- interstitial O in a non-crystalline In-Ga-Zn mixed oxide (In:Ga:Zn = 1:3:6 by moles of metal), at a site where it rests at charge 0 as a peroxide ion, with O bonded to Zn at 1.92 Å, Zn at 1.95 Å, Zn at 2.24 Å, and O bonded to Zn at 1.98 Å, Zn at 2.10 Å, Fermi level at the conduction band minimum, against ½O2: HSE06 (remark: a learned potential made the glass; not checked against measurements, and a related check on crystals missed; a single hole may be bound too weakly; one site in one model; includes a lasting rearrangement of the glass) formation energy (charge -1) 0.57 eV
- CNH2 adsorbate on Al3Ta(110), Al-terminated: RPBE//rev-vdW-DF2 (remark: the same calculation in rev-vdW-DF2 missed its lab check) formation energy (against CH4(g), NH3(g) and H2(g)) 2.75 eV
- Rh(C2H4)2Cp adsorbed on Rh(111) precovered with 3.8 NH per nm², 1.57 nm² cell: r2SCAN+rVV10//rev-vdW-DF2 (remark: the same calculation in rev-vdW-DF2 missed its lab check on clean surfaces; the slab's lower magnetic state isn't used) formation energy (against Rh(C2H4)2Cp(g)) -1.21 eV, change in adsorption energy from the clean surface (positive if weaker) 0.57 eV
- N on O's site in amorphous InGaZnO4 of low density (5.24 g/cm³), at an O site originally bonded to Ga at 1.83 Å, Zn at 1.98 Å, In at 2.05 Å, Fermi level at the conduction band minimum, against ½N2 and ½O2: r2SCAN (remark: a learned potential made the glass; not checked against measurements, and a related check on crystals missed; a single hole may be bound too weakly; one site in one model) formation energy (charge 0) 4.48 eV